Computed values

crystal & space group & theory & remark & formation energy [eV/atom] \\
\hline
GaAl$_{2}$InAs$_{3}$Sb & No. 8 & LDA & doubtful: it includes the strain energy of another functional's geometry & -0.30 \\